alpha-aluminum(III) oxide in No. 167, (N_O + C_Al) complex, charge +1, spin 1/2, about C1 symmetry, nucleus: O with 1 C at 1.31 Å and 2 Al at 2.02 to 2.21 Å, 2.3 Å from the atom with the most spin by r2SCAN on HSE06 geometries (remark: this charge is never the stable one; in a test radical the isotropic part was over 25% off the all-electron value) → ¹⁷O isotropic hyperfine coupling constant -4.60 MHz, ¹⁷O axial hyperfine parameter b with A∥ = a + 2b -7.01 MHz
alpha-quartz silicon(IV) oxide in No. 154, (Mg_Si + As_Si) complex, charge 0, spin 1/2, about C1 symmetry, nucleus: O with 2 Si at 1.61 to 1.62 Å, 2.62 Å from the atom with the most spin by PBEsol on HSE06 geometries (remark: HSE06, which gave the structure, may spread the hole too far) → ¹⁷O isotropic hyperfine coupling constant -7.53 MHz, ¹⁷O axial hyperfine parameter b with A∥ = a + 2b -3.82 MHz, ¹⁷O quadrupole coupling constant -4.89 MHz, Voronoi atomic spin population ρ 0.023 electrons
HfSiO4 in I41/amd, Si on Hf's site, charge -1, spin 1/2, about C1 symmetry, nucleus: O with 1 Si at 1.60 Å and 1 Hf at 2.15 Å, 2.41 Å from the atom with the most spin by r2SCAN on HSE06 geometries (remark: in a test radical the isotropic part was over 25% off the all-electron value) → ¹⁷O isotropic hyperfine coupling constant -98.3 MHz, ¹⁷O axial hyperfine parameter b with A∥ = a + 2b -7.91 MHz
indium gallium zinc oxide in No. 10, (V_Ga + Sn_Ga) complex, Ga and Zn ordered in rows, charge -1, spin 1/2, about C1 symmetry, nucleus: O with 3 In at 2.09 to 2.11 Å, 3.17 Å from the atom with the most spin by HSE06 hybrid DFT (remark: this charge is never the stable one) → ¹⁷O isotropic hyperfine coupling constant -5.39 MHz, ¹⁷O axial hyperfine parameter b with A∥ = a + 2b -4.52 MHz, ¹⁷O quadrupole coupling constant 3.21 MHz, quadrupolar asymmetry parameter η_Q 0.09, Voronoi atomic spin population ρ 0.025 electrons, integrated s spin density inside the atomic PAW sphere 0.001 electrons